Au in #229, nickel on a lattice site (Ni_Au), 6.25% Ni substitution; rev-vdW-DF2; electronic density of states near the Fermi level (within about 0.4 eV) 0.425 states/eV per atom
Pd2CuIn3 in #123; LDA; electronic density of states near the Fermi level (within about 0.4 eV) 0.309 states/eV per atom
La4Zn8In3Ga in Fmm2; PBEsol; average volume per atom 21 A^3/atom
ScIn3Ga2N6 in P3m1, neutral Sc-on-Ga antisite (site 1 of 2), 36-atom cell; HSE06; theoretical largest spacing between adjacent energy levels near the Fermi level 1.974 eV; theoretical energy gap between occupied and unoccupied states 1.974 eV